Simulation summary

The band of the bend of OH bonded to Si (mixed with the Si-O stretch of OH bonded to Si; the lower in wavenumber of 2 such; 2 modes per cell) at the reacting site after the step Hf-O-H* + AlMe3 → Hf-O-AlMe2* + CH4 (earlier: HfCl4 binds at O-H and loses Cl as HCl, then H2O replaces the grafted group's Cl with OH, releasing HCl (three times)) on OH-terminated α-cristobalite SiO$_2$(101) with 4.9 single Si-OH groups per nm² (1.6 nm² cell) was studied in rev-vdW-DF2 (remark: such values missed their lab check in r2SCAN+rVV10; the product may have lower forms), where its intensity-weighted band center in the harmonic approximation equals 873 1/cm.
The band of the scissor of NH2 bonded to Si (2 modes per cell) at the reacting site after the step N-H* + Ru(EtCp)(dmpd) → N-Ru(EtCp)* + Hdmpd (dmpd = 2,4-dimethylpentadienyl) on NH$_2$/NH-terminated β-Si$_3$N$_4$(0001) (6.0 NH$_2$ nm⁻², 6.0 NH nm⁻²) (1.5 nm² cell) was studied in r2SCAN+rVV10 (remark: such values missed their lab check in r2SCAN+rVV10; the product may have lower forms), where its intensity-weighted band center in the harmonic approximation equals 1510 1/cm and its harmonic band position after H → D exchange equals 1134 1/cm.
The band of the O-H stretch of OH bonded to two Hf (2 modes per cell) at the reacting site before the step O-H* + MoO2Cl2 → O-MoO2Cl* + HCl on amorphous HfO2 with 6.7 OH per nm² (1.2 nm² cell) was studied in r2SCAN+rVV10 (remark: such values missed their lab check in r2SCAN+rVV10; one small patch, and a learned potential made the glass), where its intensity-weighted band center in the harmonic approximation equals 3814 1/cm, its anharmonic wavenumber estimated from a Morse potential equals 3627 1/cm and its harmonic band position after H → D exchange equals 2777 1/cm.
Within HSE06 at r2SCAN's lattice, Be on Al's site in α-Al2O3 (space group R-3c) (charge 0, C1 but nearly C3 symmetry, local vibrational mode: the only one) (remark: its lab check passed, but had no case like this; may lie within the host's longitudinal optical band) is found to have a wave number within the harmonic approximation of 922 1/cm.
H$_{i}$–Ga$_{Mg}$ in MgO (charge 0, C3v symmetry, local vibrational mode: the 2nd highest of 2, a bend or wag of H across its bond to Ga, 2-fold degenerate) was studied in PBEsol at r2SCAN's lattice, where its wave number within the harmonic approximation equals 1087 1/cm.
Ga$_{i}$–P$_{N}$ in GaN (charge +1, C1 symmetry, local vibrational mode: the 2nd highest of 4 found about its light atoms, in a phonon gap) was studied in PBEsol at r2SCAN's lattice (remark: its lab check passed, but had no case like this), where its wave number within the harmonic approximation equals 410 1/cm.
The band of the skeletal bend at W bonded to five F and three Ru (mixed with the Ru-F stretch of F bonded to Ru and W; the higher in wavenumber of 2 such; one mode per cell) at the reacting site after the step WF6 → WF5* + F* on Ru(0001) (clean) (1.0 nm² cell) was studied in GGA-PBEsol (remark: such values missed their lab check in r2SCAN+rVV10; the product may have lower forms), where its wave number (harmonic) equals 347 1/cm.
Within PBEsol at r2SCAN's lattice, Ti$_{Si}$–Mg$_{Si}$ in 4H-SiC (4H polytype, charge -2, C1 symmetry, local vibrational mode: the 2nd highest of 5, mostly of atoms other than the defect's Mg, in a phonon gap) (remark: its lab check passed, but had no case like this) is found to have a wave number within the harmonic approximation of 690 1/cm.
O$_{i}$–Si$_{Zr}$ in baddeleyite (ZrO$_2$) (charge -2, at a 3-fold site of O, C1 symmetry, local vibrational mode: the 3rd highest of 3) was studied in HSE06 at r2SCAN's lattice (remark: its lab check passed, but had no case like this; may lie within the host's longitudinal optical band), where its harmonic wavenumber for a supercell of 72 lattice sites with single-k-point sampling equals 858 1/cm.
Within RPBE at r2SCAN's lattice, V$_{O}$–Si$_{Y}$ in cubic Y$_2$O$_3$ (charge -1, C1 symmetry, local vibrational mode: the highest of 2, an asymmetric O-Si-O stretch) (remark: its lab check passed, but had no case like this) is found to have a wave number within the harmonic approximation of 686 1/cm.
Within rev-vdW-DF2, the band of the Ge-Si stretch of SiH2 bonded to Cl and Ge (mixed with the motion of the slab's own bonds; one mode per cell) at the reacting site after the step SiH3Cl(g) → SiH2Cl* + H* (at the two atoms of one dimer (bare Si and bare Ge)) on clean Si(001)-(2×1) surface (2.4 nm² cell) (remark: the product may have lower forms) is found to have a wave number (harmonic) of 343 1/cm.
Within HSE06 at r2SCAN's lattice, Al on Ga's site next to Si on Ga's site in beta-Ga2O3 (space group C2/m) (charge +1, at a 6-fold site of Ga and a 4-fold site of Ga, Cs symmetry, local vibrational mode: the 3rd highest of 4) (remark: its lab check passed, but had no case like this) is found to have a wave number within the harmonic approximation of 865 1/cm.